## hexagonal Ba5Ru2O9I2 [P63/mmc]
r²SCAN+rVV10 results
density: 5.39 g/cm³
energy above competing phases: -26 meV/atom
cohesive energy: 5.27 eV/atom

## rhombohedral GeSi [R-3m]
r2SCAN meta-GGA results
density: 3.90 g/cm³
energy above competing phases: 14 meV/atom
cohesive energy: 4.26 eV/atom

## In6Zr9N13 [P-3m1]
r2SCAN meta-GGA results
density: 6.55 g/cm³
cohesive energy: 5.85 eV/atom
states at Fermi level: 0.178 per eV per atom

## tetragonal chromium zirconium nitride (Cr4ZrN5) [I4/m]
r2SCAN meta-GGA results
density: 6.33 g/cm³
energy above competing phases: 59 meV/atom
cohesive energy: 5.38 eV/atom
states at Fermi level: 0.23 per eV per atom

## RbHf2N3 [P-3m1]
r2SCAN meta-GGA results
density: 9.29 g/cm³
energy above competing phases: -78 meV/atom
cohesive energy: 6.23 eV/atom

## CuAu4Be [P4/mmm]
r2SCAN meta-GGA results
density: 15.94 g/cm³
energy above competing phases: 8 meV/atom
cohesive energy: 3.64 eV/atom
states at Fermi level: 0.27 per eV per atom

## Sr4Co3O10 [P21/c]
r2SCAN meta-GGA results
density: 5.48 g/cm³
energy above competing phases: -2 meV/atom
cohesive energy: 5.08 eV/atom

## monoclinic intermetallic PtCuBe2 [P21]
r2SCAN meta-GGA results
density: 10.53 g/cm³
energy above competing phases: 86 meV/atom
cohesive energy: 4.69 eV/atom
states at Fermi level: 0.32 per eV per atom